Calculated properties

According to transition-state theory on r2SCAN+rVV10 (no better than guessing on published processes), the initial uptake of Mo(C6H6)2 after the inhibitor aniline (100 Pa; a layer with a one-molecule gap in each cell wherever it stays) on clean TiN(100) vs. a-Al$_2$O$_3$ with 7.2 OH/nm² (at 10 Pa precursor) (remark: this method missed its lab check on sticking probabilities; first steps on ideal surfaces, not a film's selectivity; one patch of a glass that a learned potential made; the slab has a lower form; this approach missed its lab check on selectivity; uptake on TiN(100) is rough) has a log10 of the uptake rate on TiN(100) over that on Al2O3 (150 °C) of 7.4.